Simulation summary

α-cristobalite SiO₂(101) with 4.9 OCH₃ per 100 Å², etch step (*O)3Si(OCH3) + HF(g) → (*O)2SiF(OCH3) + *OH (HF breaking the Si-O back bond), lateral cell size: 1.63 nm² / r2SCAN+rVV10 (remark: charges from the smooth valence density) / net Bader charge on the Si atom involved in the reaction at the transition state: 3.24 e / net Bader charge on the O atom involved in the reaction at the transition state: -1.56 e / net Bader charge on the F atom involved in the reaction at the transition state: -0.81 e / net Bader charge on the H atom involved in the reaction at the transition state: 0.70 e